Calculated properties

- WMoS4 [P-6m2], on the lattice of WMoSe4: rVV10 nearest-neighbor distance averaged over all atoms 2.476 Å, average S-site bond length (3 nearest neighbors) 2.476 Å